Computed values

Q: What does r²SCAN+D3(BJ) give for C4H3N3 in No. 7?
A: The formation energy is 0.04 eV/atom.

Q: What does DFT-r2SCAN give for LiAlSe2 in No. 122?
A: The volume is 23.1 Å³/atom.

Task: estimate the MACE-MPA-0 (machine-learned potential) result for Sc5Pt4Mg in P4/mmm.
Answer: elastic constant C44 48.42 GPa, Poisson's ratio (Hill average) 0.328, longitudinal speed of sound in a polycrystal 3.784 km/s, transverse speed of sound in a polycrystal 1.913 km/s and elastic Debye temperature 239.8 K

Q: What does DFT (LDA) give for Ba2Mo2NO5 in P4/mmm?
A: The density of states within about 0.2 eV of the Fermi level is 0.257 states/eV per atom.

Task: estimate the LAK result for Cd2Sn2Se3Te in P4mm (remark: doubtful: it includes the strain energy of another functional's geometry).
Answer: formation energy -0.38 eV/atom

Task: estimate the DFT (LDA) result for Hf2ZrTiSi4 in Pm.
Answer: density of states within about 0.2 eV of the Fermi level 0.277 states/eV per atom

Q: What does DFT-PBEsol give for NbCoCu4 in F-43m (-3% biaxial strain in the (001) plane) (remark: doubtful: the average over energy may be far from the value at the Fermi level itself, and can even change the other way)?
A: The density of states within about 0.2 eV of the Fermi level is 0.414 states/eV per atom.

Task: estimate the PET-MAD-S 1.6 (machine-learned potential) result for Sr3MoO6 in No. 12.
Answer: volume 14.8 Å³/atom

Task: estimate the SCAN+rVV10 result for PtSSe in No. 186.
Answer: formation energy -0.53 eV/atom

Task: estimate the DFT-PBEsol result for Mg3Y2Lu2Co2 in No. 12 (C2/m chemical order, 75% hetero-pairs).
Answer: longitudinal speed of sound in a polycrystal 3.796 km/s, transverse speed of sound in a polycrystal 2.067 km/s and elastic Debye temperature 243.8 K

Measurements on CrPt3 (Pm-3m) find an ordered moment of 2.22 μB (for Cr, 300 K, ordered alloy).
Q: What does DFT (LDA) give for CrPt3 in No. 194 (up-down-up-down spin configuration)?
A: The largest spin moment on one atom is 2.204 μB.

Task: estimate the DFT-HSE06 result for Ni2Pd2Au3In2 in No. 1 (chemically ordered, P1) (remark: doubtful: it includes the strain energy of another functional's geometry).
Answer: energy relative to the Cm order -13.99 meV/atom

Q: What does PET-OMat-S (machine-learned potential) give for FeNi5 in No. 189?
A: The bulk modulus is 180 GPa.

Q: What does M06-SX give for NaAg3HfTe4 in P-43m?
A: The volume is 32.6 Å³/atom.

Experimentally, unstrained SiC (3C) has a band gap of 2.3 eV (indirect; same value listed for 0 K and room temperature).
Q: What does DFT-HSE06 give for SiC in No. 156 (+2% (11-20) biaxial strain, out-of-plane dimension fixed)?
A: The computed band gap is 2.48 eV.

Q: What does vdW-DF-cx give for C12H10Cl2ZnN2O4 in No. 2?
A: The mean electron effective mass is 2.46 m_e.

Task: estimate the DFT-PBEsol result for wadsleyite (Mg2SiO4) in No. 74 (+3.6% (001) biaxial strain, out-of-plane dimension fixed).
Answer: energy relative to the unstrained cell 28.58 meV/atom and mean in-plane stress, positive in tension 12.36 GPa

Task: estimate the DFT-HSE06 result for CaHfN2 in No. 129.
Answer: computed smallest direct gap 2.863 eV and median energy of the optical transitions 7.368 eV

Q: What does PBEsol+DMFT give for IrCoCu2Al6 in P3m1 (+2.25% shear strain between [0001] and [1-100])?
A: The largest lasting moment of a d shell in the paramagnet is 0.079 μB, the largest instantaneous moment of a d shell is 1.303 μB and the mass enhancement of the quasiparticles is 1.087.

Task: estimate the DFT (LDA) result for CsCaP in No. 129.
Answer: bulk modulus 28 GPa

Q: What does DFT-PBEsol give for SrCuInS3 in Cmcm?
A: The formation energy is -1.01 eV/atom.

Q: What does B1WC give for Li2MgSiS4 in No. 82 (+2% (001) biaxial strain)?
A: The computed band gap is 4.42 eV.

Q: What does SevenNet-l3i5 (machine-learned potential) give for TaNiGa in No. 63 (remark: without LO-TO splitting)?
A: The highest zone-center phonon frequency is 207 cm-1.

Task: estimate the DFT-r2SCAN result for Zn3Cd2S2Te3 in No. 8.
Answer: formation energy -0.66 eV/atom